Computed values

Task: estimate the r2SCAN result for a Ga atom (bonded to 5 O; 2.89 Å from the defect) at interstitial H (charge -1; as a hydroxyl; nearest metals Ga at 2.4 Å, Ga at 2.6 Å, Ga at 2.7 Å, Ga at 2.8 Å and Ga at 2.9 Å) in amorphous Ga2O3 (remark: not checked against measurements; a learned potential made the glass; metals trap two of the electrons, and in HSE06 such forms are almost never as stable as charge +1; includes a lasting rearrangement of the glass; without the cell's charged background, about 0.2 eV higher per unit of positive charge; with the core hole its sign may differ).
Answer: Ga 1s binding energy shift without final-state effects, relative to the Ga average in the defect-free film 0.00 eV and Ga 1s BE shift (initial state only, same atom, defective minus pristine) 0.21 eV

Q: What does r2SCAN give for a Ga atom (neighbours O at 1.83, 1.92, 1.92 and 2.06 Å; H at 1.71 Å; nearest metal Zn at 2.89 Å; 1.71 Å from the defect) at interstitial H (charge -1; as H on metal; nearest metals Ga at 1.7 Å, In at 2.0 Å, In at 2.4 Å, In at 3.2 Å and Ga at 3.4 Å) in amorphous InGaZnO4 with a low mass density of 4.75 g cm⁻³ (remark: not checked against measurements; a learned potential made the glass; usually not the lowest form at this charge; without the cell's charged background, about 0.2 eV higher per unit of positive charge; with the core hole its sign may differ)?
A: The Ga 1s binding energy shift without final-state effects, relative to the Ga average in the defect-free film is -0.06 eV and the Ga 1s BE shift (initial state only, same atom, defective minus pristine) is -0.41 eV.